crystal & space group & case & method & E_strained − E_unstrained [meV atom⁻¹] & mean in-plane stress σ∥ (positive = tensile) [GPa] \\
\hline
Sc3AlN4 & R-3m & +1% biaxial strain in the (0001) plane & PET-OMat-S (machine-learned potential) & 3.158 & 4.636 \\
ordered AlAs0.5Sb0.5 & P3m1 & -3.6% biaxial strain in the (10-10) plane, other dimensions held & LDA & 34.13 & -6.444 \\